rutile VO2, (100)-oriented surface, 9.1 Å slab | DFT (PBEsol) | surface energy per unit area: 0.70 J m⁻²